DFT results

| Crystal | Case | Theory | Remark | Result |
|---|---|---|---|---|
| H_i defect in amorphous In-Ga-Zn oxide, cation ratio In:Ga:Zn = 4:1:1 | 174-atom sample no. 4 | HISS + transition-state theory with r²SCAN prefactors | a learned potential made the glass; the activation energy is too high, to judge by measurements | Arrhenius E_a of defect diffusivity D, charge +1, 100–400 °C 1.50 eV; log10 of the pre-exponential factor of the diffusion coefficient in cm²/s, q = +1, from 100 to 400 °C -0.7 |
| H_i in low-density a-InGaZnO4 (ρ = 4.75 g/cm³) | 168-atom sample no. 4 | DD-PBE0 + transition-state theory with r²SCAN prefactors | a learned potential made the glass; the activation energy is too high, to judge by measurements | Arrhenius E_a of defect diffusivity D, charge +1, 100–400 °C 1.45 eV; log10 of the pre-exponential factor of the diffusion coefficient in cm²/s, q = +1, from 100 to 400 °C -1.4 |
| an O vacancy in amorphous In-Ga-Zn oxide (In:Ga:Zn = 3:1:1) | 168-atom sample no. 3 | DD-PBE0 + transition-state theory with r²SCAN prefactors | a learned potential made the glass; not checked against measurements; the highest saddle's energy is only estimated | Arrhenius E_a of defect diffusivity D, charge +2, 100–400 °C 1.40 eV; log10 of the pre-exponential factor of the diffusion coefficient in cm²/s, q = +2, from 100 to 400 °C -1.0 |
| an O vacancy in amorphous In-Ga-Zn oxide (In:Ga:Zn = 1:4:1) | 174-atom sample no. 4 | HISS + transition-state theory with r²SCAN prefactors | a learned potential made the glass; not checked against measurements | Arrhenius E_a of defect diffusivity D, charge +2, 100–400 °C 1.38 eV; log10 of the pre-exponential factor of the diffusion coefficient in cm²/s, q = +2, from 100 to 400 °C -1.1 |